| Crystal | Symmetry | Case | Method | Remark | Result |
|---|---|---|---|---|---|
| Be2In2Al2SeS7 | P1 | bands: hse06, direction: fastest, kelvin: 300, field: 100, length: 50 | ensemble Monte Carlo (on r2SCAN's valleys corrected by HSE06) | - | electron peak velocity v_peak 1.41 10⁷ cm/s; field required for 90% of maximum electron velocity 100 kV/cm; percentage fall in electron velocity from its maximum on doubling the field 17 %; drift velocity of electrons in an electric field of 100 kV/cm 1.27 10⁷ cm/s; ensemble-averaged electron energy at a field strength of 100 kV/cm 0.091 eV; average electron velocity over the first 50 nm at 100 kV/cm 1.22 10⁷ cm/s |
| HgZnSe2 | I-42d | bands: hse06, direction: fastest, kelvin: 300, field: 100, length: 50 | ensemble Monte Carlo (on r2SCAN's valleys corrected by HSE06) | - | electron peak velocity v_peak 1.90 10⁷ cm/s; field required for 90% of maximum electron velocity 11 kV/cm; average electron velocity over the first 50 nm at 100 kV/cm 4.72 10⁷ cm/s; μe along the field (Monte Carlo) 1700 cm² V⁻¹ s⁻¹ |
| Al2TeSe4 | I4/m | bands: hse06, direction: fastest, kelvin: 300, field: 100, length: 50, deformation: 0.5 | ensemble Monte Carlo (on r2SCAN's valleys corrected by HSE06, with an input set by hand) | with an input chosen by hand, with couplings borrowed from higher states | electron peak velocity v_peak 0.62 10⁷ cm/s; field required for 90% of maximum electron velocity 250 kV/cm; drift velocity of electrons in an electric field of 100 kV/cm 0.29 10⁷ cm/s; ensemble-averaged electron energy at a field strength of 100 kV/cm 0.049 eV; average electron velocity over the first 50 nm at 100 kV/cm 0.28 10⁷ cm/s; μe along the field (Monte Carlo) 33 cm² V⁻¹ s⁻¹ |
| MgCd2In2As2Se2S | Imm2 | bands: hse06, direction: fastest, kelvin: 300, field: 100, length: 50 | ensemble Monte Carlo (on r2SCAN's valleys corrected by HSE06) | - | electron peak velocity v_peak 2.25 10⁷ cm/s; field required for 90% of maximum electron velocity 13 kV/cm; field strength at which the electron drift velocity vd peaks 18 kV/cm; percentage fall in electron velocity from its maximum on doubling the field 31 %; average electron velocity over the first 50 nm at 100 kV/cm 4.62 10⁷ cm/s; μe along the field (Monte Carlo) 2000 cm² V⁻¹ s⁻¹ |
| AgHgZnInS4 | I-4 | bands: hse06, direction: fastest, kelvin: 300, field: 100, length: 50 | ensemble Monte Carlo (on r2SCAN's valleys corrected by HSE06) | - | electron peak velocity v_peak 1.99 10⁷ cm/s; field required for 90% of maximum electron velocity 32 kV/cm; field strength at which the electron drift velocity vd peaks 42 kV/cm; percentage fall in electron velocity from its maximum on doubling the field 32 %; drift velocity of electrons in an electric field of 100 kV/cm 1.19 10⁷ cm/s; ensemble-averaged electron energy at a field strength of 100 kV/cm 1.045 eV |
| Ge3SiO8 | P21/c | bands: hse06, direction: fastest, kelvin: 300, field: 300, length: 50 | ensemble Monte Carlo (on r2SCAN's valleys corrected by HSE06) | - | electron peak velocity v_peak 2.70 10⁷ cm/s; field required for 90% of maximum electron velocity 450 kV/cm; drift velocity of electrons in an electric field of 300 kV/cm 2.08 10⁷ cm/s; ensemble-averaged electron energy at a field strength of 300 kV/cm 0.107 eV; average electron velocity over the first 50 nm at 300 kV/cm 2.02 10⁷ cm/s; μe along the field (Monte Carlo) 410 cm² V⁻¹ s⁻¹ |
| ZnBeS2 | Pmm2 | bands: hse06, direction: fastest, kelvin: 300, field: 100, length: 50 | ensemble Monte Carlo (on r2SCAN's valleys corrected by HSE06) | - | electron peak velocity v_peak 1.61 10⁷ cm/s; field required for 90% of maximum electron velocity 140 kV/cm; percentage fall in electron velocity from its maximum on doubling the field 17 %; drift velocity of electrons in an electric field of 100 kV/cm 1.26 10⁷ cm/s; ensemble-averaged electron energy at a field strength of 100 kV/cm 0.083 eV; average electron velocity over the first 50 nm at 100 kV/cm 1.20 10⁷ cm/s |
| MgInAlS4 | R3m | bands: hse06, direction: fastest, kelvin: 300, field: 100, length: 50 | ensemble Monte Carlo (on r2SCAN's valleys corrected by HSE06) | - | electron peak velocity v_peak 1.63 10⁷ cm/s; field required for 90% of maximum electron velocity 100 kV/cm; field strength at which the electron drift velocity vd peaks 140 kV/cm; percentage fall in electron velocity from its maximum on doubling the field 24 %; drift velocity of electrons in an electric field of 100 kV/cm 1.43 10⁷ cm/s; ensemble-averaged electron energy at a field strength of 100 kV/cm 0.112 eV |
| 1T-SnS2 | - | bands: hse06, direction: fastest, kelvin: 300, field: 100, length: 50 | ensemble Monte Carlo (on r2SCAN's valleys corrected by HSE06) | - | electron peak velocity v_peak 0.97 10⁷ cm/s; field required for 90% of maximum electron velocity 190 kV/cm; percentage fall in electron velocity from its maximum on doubling the field 13 %; drift velocity of electrons in an electric field of 100 kV/cm 0.64 10⁷ cm/s; ensemble-averaged electron energy at a field strength of 100 kV/cm 0.057 eV; average electron velocity over the first 50 nm at 100 kV/cm 0.62 10⁷ cm/s |
| InAlP2 | P-4m2 | bands: hse06, direction: fastest, kelvin: 300, field: 100, length: 50 | ensemble Monte Carlo (on r2SCAN's valleys corrected by HSE06) | - | electron peak velocity v_peak 1.29 10⁷ cm/s; field required for 90% of maximum electron velocity 47 kV/cm; percentage fall in electron velocity from its maximum on doubling the field 11 %; drift velocity of electrons in an electric field of 100 kV/cm 1.28 10⁷ cm/s; ensemble-averaged electron energy at a field strength of 100 kV/cm 0.212 eV; average electron velocity over the first 50 nm at 100 kV/cm 1.45 10⁷ cm/s |
| SiSeS | I212121 | bands: hse06, direction: fastest, kelvin: 300, field: 100, length: 50 | ensemble Monte Carlo (on r2SCAN's valleys corrected by HSE06) | with couplings borrowed from higher states | electron peak velocity v_peak 0.89 10⁷ cm/s; field required for 90% of maximum electron velocity 140 kV/cm; percentage fall in electron velocity from its maximum on doubling the field 16 %; drift velocity of electrons in an electric field of 100 kV/cm 0.69 10⁷ cm/s; ensemble-averaged electron energy at a field strength of 100 kV/cm 0.063 eV; average electron velocity over the first 50 nm at 100 kV/cm 0.67 10⁷ cm/s |
| CaMgTe2 | R-3m | bands: hse06, direction: fastest, kelvin: 300, field: 100, length: 50 | ensemble Monte Carlo (on r2SCAN's valleys corrected by HSE06) | - | electron peak velocity v_peak 1.28 10⁷ cm/s; field required for 90% of maximum electron velocity 72 kV/cm; field strength at which the electron drift velocity vd peaks 110 kV/cm; percentage fall in electron velocity from its maximum on doubling the field 23 %; drift velocity of electrons in an electric field of 100 kV/cm 1.27 10⁷ cm/s; ensemble-averaged electron energy at a field strength of 100 kV/cm 0.157 eV |
| defect chalcopyrite HgAl2S4 | - | bands: hse06, direction: fastest, kelvin: 300, field: 100, length: 50, screening: 0.0225 | ensemble Monte Carlo (on r2SCAN's valleys corrected by HSE06, with an input set by hand) | with an input chosen by hand | electron peak velocity v_peak 1.33 10⁷ cm/s; field required for 90% of maximum electron velocity 29 kV/cm; percentage fall in electron velocity from its maximum on doubling the field 17 %; drift velocity of electrons in an electric field of 100 kV/cm 1.06 10⁷ cm/s; ensemble-averaged electron energy at a field strength of 100 kV/cm 0.400 eV; average electron velocity over the first 50 nm at 100 kV/cm 2.00 10⁷ cm/s |
| MgZnO2 | Pna21 | bands: r2scan, direction: fastest, kelvin: 300, field: 300, length: 50 | Monte Carlo on r2SCAN's valleys | still rising where the simulation ends | electron peak velocity v_peak 2.56 10⁷ cm/s |
| KCd4ScTe6 | P-3m1 | bands: hse06, direction: fastest, kelvin: 300, field: 100, length: 50 | ensemble Monte Carlo (on r2SCAN's valleys corrected by HSE06) | still rising where the simulation ends | electron peak velocity v_peak 0.46 10⁷ cm/s |
| LiInGaAsTe2 | Imm2 | bands: hse06, direction: fastest, kelvin: 300, field: 100, length: 50 | ensemble Monte Carlo (on r2SCAN's valleys corrected by HSE06) | - | electron peak velocity v_peak 1.35 10⁷ cm/s; field required for 90% of maximum electron velocity 11 kV/cm; percentage fall in electron velocity from its maximum on doubling the field 14 %; drift velocity of electrons in an electric field of 100 kV/cm 0.82 10⁷ cm/s; ensemble-averaged electron energy at a field strength of 100 kV/cm 0.670 eV; average electron velocity over the first 50 nm at 100 kV/cm 2.98 10⁷ cm/s |
| Li3Mg2ZnAs3 | Imm2 | bands: hse06, direction: fastest, kelvin: 300, field: 100, length: 50 | ensemble Monte Carlo (on r2SCAN's valleys corrected by HSE06) | - | electron peak velocity v_peak 1.27 10⁷ cm/s; field required for 90% of maximum electron velocity 78 kV/cm; field strength at which the electron drift velocity vd peaks 120 kV/cm; percentage fall in electron velocity from its maximum on doubling the field 21 %; drift velocity of electrons in an electric field of 100 kV/cm 1.25 10⁷ cm/s; ensemble-averaged electron energy at a field strength of 100 kV/cm 0.180 eV |
| Cd3Te2S | P31m | bands: hse06, direction: fastest, kelvin: 300, field: 100, length: 50 | ensemble Monte Carlo (on r2SCAN's valleys corrected by HSE06) | - | electron peak velocity v_peak 1.62 10⁷ cm/s; field required for 90% of maximum electron velocity 19 kV/cm; average electron velocity over the first 50 nm at 100 kV/cm 3.37 10⁷ cm/s; μe along the field (Monte Carlo) 940 cm² V⁻¹ s⁻¹ |
| CuSi2BS6 | I-42d | bands: hse06, direction: fastest, kelvin: 300, field: 20, length: 50 | ensemble Monte Carlo (on r2SCAN's valleys corrected by HSE06) | - | electron peak velocity v_peak 1.17 10⁷ cm/s; field required for 90% of maximum electron velocity 61 kV/cm; percentage fall in electron velocity from its maximum on doubling the field 11 %; drift velocity of electrons in an electric field of 20 kV/cm 0.57 10⁷ cm/s; ensemble-averaged electron energy at a field strength of 20 kV/cm 0.049 eV; average electron velocity over the first 50 nm at 20 kV/cm 0.49 10⁷ cm/s |
| In4Al3P7 | I-4m2 | bands: hse06, direction: fastest, kelvin: 300, field: 100, length: 50 | ensemble Monte Carlo (on r2SCAN's valleys corrected by HSE06) | with couplings borrowed from higher states | electron peak velocity v_peak 1.01 10⁷ cm/s; field required for 90% of maximum electron velocity 62 kV/cm; percentage fall in electron velocity from its maximum on doubling the field 14 %; drift velocity of electrons in an electric field of 100 kV/cm 1.01 10⁷ cm/s; ensemble-averaged electron energy at a field strength of 100 kV/cm 0.141 eV; average electron velocity over the first 50 nm at 100 kV/cm 1.05 10⁷ cm/s |
| Mg2Cd2InAsSe4 | R3m | bands: hse06, direction: fastest, kelvin: 300, field: 100, length: 50 | ensemble Monte Carlo (on r2SCAN's valleys corrected by HSE06) | - | electron peak velocity v_peak 2.07 10⁷ cm/s; field required for 90% of maximum electron velocity 19 kV/cm; field strength at which the electron drift velocity vd peaks 27 kV/cm; percentage fall in electron velocity from its maximum on doubling the field 27 %; drift velocity of electrons in an electric field of 100 kV/cm 0.98 10⁷ cm/s; ensemble-averaged electron energy at a field strength of 100 kV/cm 1.052 eV |
| HgCdS2 | P-4m2 | bands: hse06, direction: fastest, kelvin: 300, field: 100, length: 50 | ensemble Monte Carlo (on r2SCAN's valleys corrected by HSE06) | - | electron peak velocity v_peak 2.10 10⁷ cm/s; field required for 90% of maximum electron velocity 28 kV/cm; average electron velocity over the first 50 nm at 100 kV/cm 3.40 10⁷ cm/s; μe along the field (Monte Carlo) 800 cm² V⁻¹ s⁻¹ |
| InAlSe3 | Cm | bands: hse06, direction: fastest, kelvin: 300, field: 100, length: 50 | ensemble Monte Carlo (on r2SCAN's valleys corrected by HSE06) | - | electron peak velocity v_peak 1.41 10⁷ cm/s; field required for 90% of maximum electron velocity 35 kV/cm; field strength at which the electron drift velocity vd peaks 46 kV/cm; percentage fall in electron velocity from its maximum on doubling the field 29 %; drift velocity of electrons in an electric field of 100 kV/cm 0.95 10⁷ cm/s; ensemble-averaged electron energy at a field strength of 100 kV/cm 0.448 eV |
| AgBe2AlTe4 | I-4 | bands: hse06, direction: fastest, kelvin: 300, field: 100, length: 50 | ensemble Monte Carlo (on r2SCAN's valleys corrected by HSE06) | - | electron peak velocity v_peak 0.92 10⁷ cm/s; field required for 90% of maximum electron velocity 35 kV/cm; percentage fall in electron velocity from its maximum on doubling the field 9 %; drift velocity of electrons in an electric field of 100 kV/cm 0.87 10⁷ cm/s; ensemble-averaged electron energy at a field strength of 100 kV/cm 0.155 eV; average electron velocity over the first 50 nm at 100 kV/cm 0.99 10⁷ cm/s |
| LiHg2InS4 | I-42m | bands: hse06, direction: fastest, kelvin: 300, field: 100, length: 50 | ensemble Monte Carlo (on r2SCAN's valleys corrected by HSE06) | - | electron peak velocity v_peak 1.74 10⁷ cm/s; field required for 90% of maximum electron velocity 55 kV/cm; field strength at which the electron drift velocity vd peaks 71 kV/cm; percentage fall in electron velocity from its maximum on doubling the field 28 %; drift velocity of electrons in an electric field of 100 kV/cm 1.53 10⁷ cm/s; ensemble-averaged electron energy at a field strength of 100 kV/cm 0.782 eV |
| LiBO2 | I-42d | bands: hse06, direction: fastest, kelvin: 300, field: 100, length: 50 | ensemble Monte Carlo (on r2SCAN's valleys corrected by HSE06) | - | electron peak velocity v_peak 2.30 10⁷ cm/s; field required for 90% of maximum electron velocity 860 kV/cm; field strength at which the electron drift velocity vd peaks 1200 kV/cm; percentage fall in electron velocity from its maximum on doubling the field 26 %; drift velocity of electrons in an electric field of 100 kV/cm 1.03 10⁷ cm/s; ensemble-averaged electron energy at a field strength of 100 kV/cm 0.057 eV |
| AlVO4 | Cmcm | bands: hse06, direction: fastest, kelvin: 300, field: 100, length: 50 | ensemble Monte Carlo (on r2SCAN's valleys corrected by HSE06) | with couplings borrowed from higher states | electron peak velocity v_peak 0.39 10⁷ cm/s; field required for 90% of maximum electron velocity 2300 kV/cm; percentage fall in electron velocity from its maximum on doubling the field 0.00 %; drift velocity of electrons in an electric field of 100 kV/cm 0.05 10⁷ cm/s; ensemble-averaged electron energy at a field strength of 100 kV/cm 0.043 eV; average electron velocity over the first 50 nm at 100 kV/cm 0.05 10⁷ cm/s |
| 6H-GaP | - | bands: hse06, direction: fastest, kelvin: 300, field: 100, length: 50 | ensemble Monte Carlo (on r2SCAN's valleys corrected by HSE06) | - | electron peak velocity v_peak 1.14 10⁷ cm/s; field required for 90% of maximum electron velocity 63 kV/cm; percentage fall in electron velocity from its maximum on doubling the field 11 %; drift velocity of electrons in an electric field of 100 kV/cm 1.13 10⁷ cm/s; ensemble-averaged electron energy at a field strength of 100 kV/cm 0.145 eV; average electron velocity over the first 50 nm at 100 kV/cm 1.23 10⁷ cm/s |
| Be5SiAs2Se4 | P-4m2 | bands: hse06, direction: fastest, kelvin: 300, field: 100, length: 50 | ensemble Monte Carlo (on r2SCAN's valleys corrected by HSE06) | - | electron peak velocity v_peak 1.61 10⁷ cm/s; field required for 90% of maximum electron velocity 51 kV/cm; percentage fall in electron velocity from its maximum on doubling the field 15 %; drift velocity of electrons in an electric field of 100 kV/cm 1.60 10⁷ cm/s; ensemble-averaged electron energy at a field strength of 100 kV/cm 0.136 eV; average electron velocity over the first 50 nm at 100 kV/cm 1.70 10⁷ cm/s |
| PbSi2O6 | P-31m | bands: hse06, direction: fastest, kelvin: 300, field: 100, length: 50 | ensemble Monte Carlo (on r2SCAN's valleys corrected by HSE06) | - | electron peak velocity v_peak 2.39 10⁷ cm/s; field required for 90% of maximum electron velocity 240 kV/cm; percentage fall in electron velocity from its maximum on doubling the field 11 %; drift velocity of electrons in an electric field of 100 kV/cm 1.54 10⁷ cm/s; ensemble-averaged electron energy at a field strength of 100 kV/cm 0.070 eV; average electron velocity over the first 50 nm at 100 kV/cm 1.45 10⁷ cm/s |
| 1T-HfS2 | - | bands: hse06, direction: fastest, kelvin: 300, field: 100, length: 50 | ensemble Monte Carlo (on r2SCAN's valleys corrected by HSE06) | still rising where the simulation ends | electron peak velocity v_peak 1.05 10⁷ cm/s |
| CaAl2Se4 | Cccm | bands: hse06, direction: fastest, kelvin: 300, field: 100, length: 50 | ensemble Monte Carlo (on r2SCAN's valleys corrected by HSE06) | - | electron peak velocity v_peak 0.83 10⁷ cm/s; field required for 90% of maximum electron velocity 120 kV/cm; percentage fall in electron velocity from its maximum on doubling the field 15 %; drift velocity of electrons in an electric field of 100 kV/cm 0.69 10⁷ cm/s; ensemble-averaged electron energy at a field strength of 100 kV/cm 0.067 eV; average electron velocity over the first 50 nm at 100 kV/cm 0.68 10⁷ cm/s |